First-principles data

Within HSE06 on r2SCAN geometries, an In atom (bonded to 5 O; 3.92 Å from the defect) at interstitial H (charge -1; as H on metal; nearest metals In at 1.8 Å, In at 1.9 Å, Zn at 2.8 Å, Ga at 2.9 Å and Zn at 3.2 Å) in amorphous indium gallium zinc oxide with an atomic ratio of In:Ga:Zn = 5:1:3 (remark: such values missed their lab check, which had only other elements; a learned potential made the glass; usually not the lowest form at this charge; the sign means little, as η is near 1) is found to have a ¹¹⁵In quadrupole coupling C_Q (eQV_zz/h) of -267 MHz.
Within PBEsol at r2SCAN's lattice, a C interstitial in 3C-silicon carbide (3C, q = 0, D_2d) (remark: the ground state's spin is unsure) is found to have a C–C bond length at the defect of 1.370 Å.
Hf diffusion along the Σ5 (210)[001] symmetric tilt grain boundary in fcc Ir was studied in DFT-PBEsol (remark: the same calculation in r2SCAN missed its lab check), where its energy of substitutional Hf above the most favourable Hf configuration there equals 0.00 eV, its substitutional hafnium–iridium vacancy pair energy relative to the most stable hafnium state there equals 0.62 eV and its E(Hf interstitial or interstitialcy) − E(most stable Hf state there) equals 1.78 eV.
O on the N site complexed with Ge on the Al site in aluminum nitride (charge -1, spin 1/2, about C1 symmetry, nucleus: O with 3 Al at 1.77 to 1.84 Å, part of the defect, 2.59 Å from the atom with the most spin) was studied in PBEsol on HSE06 geometries (remark: this charge is never the stable one), where its ¹⁷O A_iso equals 2.19 MHz, its anisotropic ¹⁷O hyperfine coupling constant b (A∥ = a + 2b) equals -3.30 MHz, its oxygen-17 quadrupole coupling constant (QCC) equals 3.59 MHz and its net spin within the atom's Voronoi cell equals 0.025 electrons.
An O atom (bonded to 1 Ga and 2 Zn at 1.81 to 1.94 Å) in amorphous Ga-Zn-O with Ga:Zn = 2:1 (melt-quench model no. 6, without defects) was studied in HSE06 on r2SCAN geometries (remark: such values missed their lab check; a learned potential made the glass), where its nuclear quadrupole coupling constant C_Q of ¹⁷O equals 4.31 MHz.
Within hybrid DFT (HSE06), Rh on the Ti site in rutile titanium dioxide (P4₂/mnm) (charge +2, spin 3/2, about C2 symmetry, nucleus: O with 3 Ti at 1.95 to 1.98 Å, 3.53 Å from the atom with the most spin, mean of 4 alike) (remark: the ground state is unsure) is found to have a ¹⁷O A_iso of -1.04 MHz, an anisotropic ¹⁷O hyperfine coupling constant b (A∥ = a + 2b) of -0.79 MHz, an oxygen-17 quadrupole coupling constant (QCC) of 1.84 MHz, an EFG asymmetry parameter η of 0.79, a net spin within the atom's Voronoi cell of 0.016 electrons and a p-orbital spin population in the atom's PAW sphere of 0.015 electrons.
Y on the Zr site complexed with Ta on the Hf site in HZO (Pc) (polar orthorhombic phase, Hf and Zr in alternate (001) planes, charge +1, spin 1/2, about C1 symmetry, nucleus: O with 2 Hf at 2.11 to 2.16 Å, 1 Y at 2.38 Å and 1 O at 2.39 Å, with the most spin) was studied in r2SCAN on HSE06 geometries (remark: a lower, rearranged state exists), where its oxygen-17 quadrupole coupling constant (QCC) equals -9.47 MHz and its net spin within the atom's Voronoi cell equals 0.577 electrons.
A C atom (in C2H5S; bonded to 2 H, C and S) of reacted EtSH (split into C2H5S (on Y) and H (on O)) on hydroxylated (111) surface of bixbyite-type Y₂O₃ with a bridging OH coverage of 3.1 nm⁻² (0.52 nm⁻² coverage) was studied in PBEsol ΔSCF on r2SCAN+rVV10 geometries (remark: not checked against measurements; other products may be lower), where its C 1s BE shift from C bonded to 2 H, C and S in gaseous EtSH equals -2.27 eV.
Within r2SCAN+rVV10, one Sr atom on free-standing monolayer 1T-PtS2 with two S vacancies, one in each face and as close as they can be (where it lands) (remark: this method missed its lab check) is found to have an atom–sheet distance, measured from the sheet's mid-plane of 2.26 Å.
Ni on Hf's site in HfSiO4 (I41/amd) (charge 0, spin 1, about C1 symmetry, nucleus: Ni with 6 O at 2.02 to 2.21 Å, part of the defect and with the most spin) was studied in PBEsol on HSE06 geometries (remark: not checked against measurements), where its NQCC of ⁶¹Ni equals 8.21 MHz.
Within RPBE//rev-vdW-DF2, the elementary step CCF₃* + * → CCF₂* + F* on Rh(100) is found to have an intrinsic activation energy of the surface step, from the adsorbed reactant of 1.07 eV.
Within r2SCAN with HSE06 band edges, Y on Al's site in Ga3AlP4 (P-43m) (an ordered alloy, in the growth that favours it most, with chemical potentials relative to the elements of -2.7 eV for Y and -0.44 eV for Al) (remark: not converged with the cell's size; not checked against measurements) is found to have a defect formation energy ΔH_D,q (q = +1, E_F = E_V) of 2.85 eV.